Calculated properties

LiCuGaAlS₄ (space group I4̄, #82), (102) surface plane
functional: r²SCAN
surface energy per unit area: 0.68 J/m^2

ScTlB (space group R3̄m, #166), (0001) surface plane, slab: large
functional: r²SCAN
energy of oxygen adsorption with the regularized-restored SCAN (r²SCAN) functional: 1.21 eV